Computed values

Crystal	Space group	Case	Functional	Remark	Result
CoNiSi₄	P4/mmm	Ag substitutional on Ni, 1/4 substitution	r2SCAN+rVV10	-	electronic density of states near the Fermi level (within about 0.4 eV) 0.176 states/eV per atom
Ca3GeN	Pm-3m	-	LDA	-	electronic density of states near the Fermi level (within about 0.4 eV) 0.684 states/eV per atom; Voigt–Reuss–Hill shear modulus 44.14 GPa; polycrystalline Young's modulus (Hill) 108.4 GPa; single-crystal elastic constant C11 122.7 GPa; single-crystal elastic constant C12 38.40 GPa; single-crystal elastic constant C44 45.51 GPa
CuMgSb₂Sr	P3m1	Te substitutional on Sb (next to 1 Cu and 3 Mg), 1/12 substitution	PBEsol	-	electronic density of states near the Fermi level (within about 0.4 eV) 0.372 states/eV per atom
N₃VZr₂	P3̄m1	-	LAK	doubtful	electronic density of states near the Fermi level (within about 0.4 eV) 0.520 states/eV per atom